DFT results

According to r2SCAN, an ordered alloy with Bi on 1 of 8 P sites in InP (F-43m) (neutral In8P7Bi cell of symmetry F-43m, in shear on (111) along [11-2], other stresses relaxed) has a shear component of the Cauchy stress at an imposed shear strain of 1.4% of 0.32 GPa, a shear component of the Cauchy stress at an imposed shear strain of 3.5% of 0.80 GPa, a shear component of the Cauchy stress at an imposed shear strain of 7% of 1.49 GPa, a shear component of the Cauchy stress at an imposed shear strain of 10.5% of 2.08 GPa, a shear component of the Cauchy stress at an imposed shear strain of 14% of 2.57 GPa and a shear component of the Cauchy stress at an imposed shear strain of 17.5% of 2.96 GPa.
At the PBEsol level, TiAl (P4/mmm) (L1₀ structure, shear on the (111) plane in the [11-2] direction, all other stress components relaxed) shows a shear component of the Cauchy stress at an imposed shear strain of 1.4% of 0.69 GPa, a shear component of the Cauchy stress at an imposed shear strain of 3.5% of 1.60 GPa, a shear component of the Cauchy stress at an imposed shear strain of 7% of 2.79 GPa and a shear component of the Cauchy stress at an imposed shear strain of 10.5% of 3.84 GPa.
According to PBEsol, SnO2 (P42/mnm) (rutile-type, [001] shear of (010) planes, otherwise stress-free) has a shear component of the Cauchy stress at an imposed shear strain of 21% of 15.1 GPa, a shear component of the Cauchy stress at an imposed shear strain of 24.5% of 16.6 GPa, a shear component of the Cauchy stress at an imposed shear strain of 28% of 17.8 GPa, a shear component of the Cauchy stress at an imposed shear strain of 31.5% of 18.9 GPa, a shear component of the Cauchy stress at an imposed shear strain of 35% of 19.8 GPa and a shear component of the Cauchy stress at an imposed shear strain of 38.5% of 20.5 GPa.
According to RPBE, BeSe (F-43m) (pure shear stress on the (111) plane in the [-1-12] direction) has a shear component of the Cauchy stress at an imposed shear strain of 1.4% of 0.63 GPa, a shear component of the Cauchy stress at an imposed shear strain of 3.5% of 1.62 GPa, a shear component of the Cauchy stress at an imposed shear strain of 7% of 3.35 GPa, a shear component of the Cauchy stress at an imposed shear strain of 10.5% of 5.17 GPa, a shear component of the Cauchy stress at an imposed shear strain of 14% of 7.02 GPa and a shear component of the Cauchy stress at an imposed shear strain of 17.5% of 8.83 GPa.